DFT results

## hexagonal gallium(II) sulfide, +0.75% uniaxial strain along [1-100]
PET-OMAD-S+D3(BJ) (machine-learned potential) results
E(ε) − E(0): 0.413 meV atom⁻¹
uniaxial normal stress (compression negative): 0.871 GPa

## GeSi2O6 (C2), +0.5% biaxial strain in the (001) plane
GGA-PBEsol results
E(ε) − E(0): -0.001 meV atom⁻¹
half-trace of the in-plane stress tensor (compression negative): 0.372 GPa

## Cu12As4S13 (I-43m), -1% biaxial strain in the (001) plane
PET-OMAD-S (machine-learned potential) results
E(ε) − E(0): 0.961 meV atom⁻¹
half-trace of the in-plane stress tensor (compression negative): -0.867 GPa

## rutile-type rhodium dioxide, +0.75% uniaxial strain along [110]
PET-OMat-S (machine-learned potential) results
E(ε) − E(0): 0.645 meV atom⁻¹
uniaxial normal stress (compression negative): 2.583 GPa

## iron tantalum sulfide FeTaS4 (Cmmm), +1% biaxial strain in the (001) plane, other dimensions held
SevenNet-l3i5 (machine-learned potential) results
E(ε) − E(0): 2.455 meV atom⁻¹
half-trace of the in-plane stress tensor (compression negative): 2.120 GPa

## intermetallic PtFeNi6 (Fm-3m), +1.5% biaxial strain in the (001) plane
EAM (force field) results
E(ε) − E(0): 2.422 meV atom⁻¹
half-trace of the in-plane stress tensor (compression negative): 2.205 GPa

## ordered ZnS0.5Se0.5 (R3m), +2.4% uniaxial strain along [0001]
SevenNet-0 (machine-learned potential) results
E(ε) − E(0): 3.542 meV atom⁻¹
uniaxial normal stress (compression negative): 2.159 GPa

## heptascandium decachloride (Sc7Cl10) (C2/m), -0.5% biaxial strain in the (001) plane
SevenNet-l3i5 (machine-learned potential) results
E(ε) − E(0): 0.174 meV atom⁻¹
half-trace of the in-plane stress tensor (compression negative): -0.210 GPa

## potassium silver chromium oxide K3AgCr2O8 (P-3m1), +3.38% shear strain between [0001] and [1-100]
PET-MAD-S 1.6 (machine-learned potential) results
E(ε) − E(0): 0.651 meV atom⁻¹
tangential stress: 0.369 GPa

## δ-MoN (P63mc), -3% biaxial strain in the (0001) plane, other dimensions held
PET-MAD-S 1.6 (machine-learned potential) results
E(ε) − E(0): 34.62 meV atom⁻¹
half-trace of the in-plane stress tensor (compression negative): -19.99 GPa

## CaCd2P2 (P-3m1), +1.6% uniaxial strain along [11-20], other dimensions held
MACE-MPA-0 (machine-learned potential) results
E(ε) − E(0): 1.892 meV atom⁻¹
uniaxial normal stress (compression negative): 1.621 GPa

## intermetallic CoCu (P-6m2), +1.5% biaxial strain in the (10-10) plane
MACE-MPA-0 (machine-learned potential) results
E(ε) − E(0): 3.563 meV atom⁻¹
half-trace of the in-plane stress tensor (compression negative): 3.257 GPa

## intermetallic MnFeNi6 (P4/mmm), +1% biaxial strain in the (001) plane
MACE-MPA-0 (machine-learned potential) results
E(ε) − E(0): 1.817 meV atom⁻¹
half-trace of the in-plane stress tensor (compression negative): 2.518 GPa

## cubic cesium antimonide, -2.4% uniaxial strain along [110]
GGA-PBEsol results
E(ε) − E(0): 1.017 meV atom⁻¹
uniaxial normal stress (compression negative): -0.284 GPa

## InGaSeTe (Cm), -0.75% biaxial strain in the (100) plane
PET-OMAD-S+D3(BJ) (machine-learned potential) results
E(ε) − E(0): 0.919 meV atom⁻¹
half-trace of the in-plane stress tensor (compression negative): -0.686 GPa

## niobium dioxide (NbO2) (I41/a), -2.4% uniaxial strain along [001]
GGA-PBEsol results
E(ε) − E(0): 6.191 meV atom⁻¹
uniaxial normal stress (compression negative): -6.840 GPa